formula, system, functional, remark, result
clean Ru(0001), "etch step SF6(g) → 3 F (each on 1 Ru) + SF3 (near the surface, with no covalent bond to it), where the SF3 is held as a cation (SF6 breaking its S-F bond), periodic surface cell, 1.01 nm² in area", rev-vdW-DF2//r2SCAN+rVV10, not checked against measurements, adsorption energy before reaction (negative if bound) -0.18 eV; reaction energy ΔE_r from the isolated reactants to the product -2.80 eV
conversion of [Co(H2O)6]²⁺ to the neutral complex [Co(C4H4O4)(H2O)5] in aqueous solution by uptake of C4H4O4²⁻ and loss of H2O, "ligand, in any protonation state: succinate", PBE0-D3(BJ)/SMD//B3LYP-D4 with 12 explicit outer waters, the same calculation in ωB97M-V/SMD missed its lab check; the method's mean absolute error on like measurements is 2.2 log units, log10 of the complex formation constant at 25 °C 7.5